Calculated properties

| Formula | Symmetry | Case | Method | Remark | net magnetic moment μ [Bohr magnetons per atom] |
|---|---|---|---|---|---|
| Cr<sub>2</sub>SeTe | P4mm | 2D slab, 3L | PBE | doubtful | 0.1 |
| LaMnRuSi2 | I-4m2 | - | PBEsol | - | 0.5 |
| manganese cadmium silicide (Mn<sub>2</sub>CdSi) | P4/mmm | - | PBE | - | 1.1 |
| Fe<sub>2</sub>PtPd intermetallic | Pmmm | (110)-oriented surface, d<sub>slab</sub> = 8.7 Å | PBE | - | 1.7 |
| CoFe intermetallic | Cmmm | (010)-oriented surface, d<sub>slab</sub> = 12.1 Å | RPBE | - | 2.2 |
| cadmium manganese telluride (CdMnTe<sub>2</sub>) | P-3m1 | (11-20)-oriented surface, d<sub>slab</sub> = 6.1 Å | LDA | - | 1.1 |
| titanium nickel oxide (Ti<sub>3</sub>Ni<sub>3</sub>O<sub>8</sub>) | R-3m | - | PBEsol | doubtful | 0.3 |
| CoPd<sub>2</sub>Ni intermetallic | Pmm2 | (110)-oriented surface, d<sub>slab</sub> = 4.3 Å | PBEsol | - | 0.8 |
| FeCo2Ni | Pmm2 | - | TPSS | - | 1.6 |
| CoNiB | Ima2 | (010) surface, 9.9 Å film | PBE | doubtful: the run may have ended in a false, metastable or unconverged electronic or spin state | 0.2 |
| CaCu5-type lanthanum pentanickel | - | - | r2SCAN | - | 0.3 |
| CrAsS<sub>4</sub> | - | 2D slab | LAK | not the ground state | 0.5 |
| CoNiCu2 | Pmm2 | - | LDA | - | 0.5 |
| MnFeTe2 | P-3m1 | (11-20) surface, 6.2 Å film | PBE | - | 1.6 |
| ZrFe6Si6 | P6/mmm | - | LDA | not the ground state | 0.5 |
| chromium selenide (Cr<sub>3</sub>Se<sub>4</sub>) | C2/m | (001)-oriented surface, d<sub>slab</sub> = 16.8 Å | r2SCAN | - | 1.4 |